Computed values

## Ge2SeTe (space group Cm), (010) surface, 12.1 Å film
WC results
valence band maximum below the vacuum level: 4.86 eV

## Ba2S3(1 1 0) slab (space group I41md, No. 109), 6.2 Å film
optB88-vdW results
valence band maximum below the vacuum level: 4.09 eV

## RbNaHI (space group P4mm), (110) surface, 6.1 Å film
HSE06@PBE results
valence band maximum below the vacuum level: 5.32 eV

## PbHgSeTe (space group P63mc, No. 186), two-dimensional crystal, 2 layers
PBEsol+D3(BJ) results
remark: doubtful
valence band maximum below the vacuum level: 5.80 eV

## zirconium dioxide (ZrO2), slab cut parallel to the (100) plane, about 8 Å thick, with S for the outermost O
HSE06@PBE results
valence band maximum below the vacuum level: 7.17 eV

## Ge5Si (space group Imm2), (010) surface, 18.1 Å film, hydrogen-capped
LDA results
valence band maximum below the vacuum level: 4.38 eV

## sodium bismuth sulfide (NaBiS2) (space group R-3m, No. 166), (11-20) face, 6.0 Å film
LDA results
valence band maximum below the vacuum level: 4.73 eV

## Sn4S3Se (space group Pm), sheet, 1 layer
LDA results
remark: doubtful
valence band maximum below the vacuum level: 4.61 eV